Computed values

[r2SCAN] LaNiRhSbP (P4/nmm): mean Bader basin volume (La) = 20.6 Å³, mean Bader basin volume (Ni) = 12.6 Å³, mean Bader basin volume (Rh) = 19.5 Å³, mean Bader basin volume (Sb) = 22.5 Å³, mean Bader basin volume (P) = 17.5 Å³
[r2SCAN] NaPtTeO6 (P-31c): field gradient Vzz (O) = -11.3 ×10²¹ V/m², field gradient's asymmetry (O) = 0.82, quadrupole coupling size (O) = 6.98 MHz, highest NQR line (O) = 1.90 MHz